Simulation summary

We ran r²SCAN on Sc3GdO6 (space group Pbca) and found that its formation energy per atom is -3.8 eV/atom.
Experiment gives MnS2 (hauserite, Pa-3) a formation enthalpy of -223.8 kJ/mol, or -0.7732 eV/atom (298.15 K). We ran r2SCAN+rVV10 on MnS2 (space group Fd-3m) and found that its formation energy per atom is -0.8 eV/atom.
We ran r2SCAN+U on TiFeB2O6 (space group C2/c) and found that its formation energy per atom is -2.5 eV/atom.
When Co2WNb (space group P-1) is calculated with r²SCAN, the formation energy per atom is 0.0 eV/atom.
When ScInN2 (space group P-3m1) (no spin) is calculated with r²SCAN, the formation energy per atom is -1.0 eV/atom.
When In2YN3 (space group Cmc21) is calculated with r2SCAN+rVV10, the formation energy per atom is -0.7 eV/atom.
Measurements on BaSi2 (Pnma) find a formation enthalpy of -36.6 kcal/mol (298 K). When orthorhombic BaSi2 (space group Pnma) is calculated with LAK, the formation energy per atom is -0.4 eV/atom.
When CuMn22B6 (space group Fm-3m) is calculated with r²SCAN, the formation energy per atom is -0.2 eV/atom.